Crystal  Symmetry  Case  Functional  Remark  B<sub>0</sub> [GPa]
Hf4C2TeSe  P-6m2  -  DFT-r2SCAN  -  159
Cl1 Li1 O2  Cmcm, #63  -  rev-vdW-DF2  -  29
CsRbOsO4  I-4  -  DFT-PBEsol  -  15
Al2 Ba1 Hf1 O6  P4/mmm, #123  -  MACE-MPA-0 (machine-learned potential)  -  180
MnAg3  Pm-3m  on the lattice of MnPt3  DFT-PBEsol  -  202
AgMn2SbTe4  I-42m  -  SevenNet-l3i5 (machine-learned potential)  not the ground state  32
La2Pd2AlInGa4  Pmm2  -  DFT-HSE06  -  85
TiMo3W2PtCu  Pm  -  EAM (force field)  -  239
As1 In4 N2 Sb1  P3m1, #156  -  MACE-MPA-0 (machine-learned potential)  -  58
Cu2 Ir1  Cmcm, #63  -  MACE-MPA-0 (machine-learned potential)  -  188
Ta3Ag  Pm-3n  -  SevenNet-0 (machine-learned potential)  -  171
Ag2SnCl6  R-3  -  PET-MAD-S 1.6+D3(BJ) (machine-learned potential)  -  20
Zr3PtNiZnAl3  P-6  -  DFT-r2SCAN  -  142
Mg4 N1 Sc2  I4/mmm, #139  -  DFT-PBEsol  -  57
F6 Nb1 Ti1  Fm-3m, #225  -  SevenNet-0 (machine-learned potential)  -  97
Al8 As1 P7  Fmm2, #42  -  MACE-MPA-0+D3(BJ) (machine-learned potential)  -  102